Calculated properties

When Mg2Ge2PN3 (C2, #5) is calculated with PET-OMAD-S (machine-learned potential), the ΔEf is -0.47 eV atom⁻¹.
We ran PBEsol on Mn2Fe3 intermetallic (Fmmm, #69) (at a pressure of 3 GPa) and found that its net magnetization is 1.56 μ_B/atom.